Simulation summary

With DFT (PBEsol), we obtain for Mg/Nb co-doped tetragonal HfO2 (P42/nmc) with 3.12% Mg and 6.25% Nb on the cation sites (zero pressure, one Hf29Nb2MgO64 SQS) (remark: the same calculation in r2SCAN+rVV10 missed its lab check) a total energy difference with respect to the polar Pca2_1 polymorph of 59.9 meV per formula unit.